Calculated properties

At the r2SCAN ΔSCF on r2SCAN+rVV10 geometries level, a surface Cu atom (bonded to 8 Cu, and to S of the adsorbate; 0.1 Å above the adsorbate-free surface's top heavy atom; one of 2 alike) beside intact adsorbed EtSH on bare Cu(100) surface (coverage 0.99 per nm²) (remark: its lab check passed, but had no case like this) shows a Cu 2p3/2 BE (vs. E_F, one-point calibration to experiment) of 932.76 eV, a Cu 2p3/2 binding energy shift relative to the substrate peak of -0.04 eV, an initial-state term of ΔE_B(Cu 2p3/2) relative to the substrate line of -0.20 eV and a final-state contribution to the Cu 2p3/2 core-level shift relative to the substrate peak of 0.16 eV.